Calculated properties

Formula & Space group & System & Theory & Hole effective mass m$_h$* harmonically averaged over directions [m_e] & Strain energy per atom [meV atom⁻¹] & Uniaxial normal stress (compression negative) [GPa] \\
\hline
YScAlN$_3$ & P3m1 & -2% [0001] uniaxial strain & LAK & 0.449 & 5.967 & -8.159 \\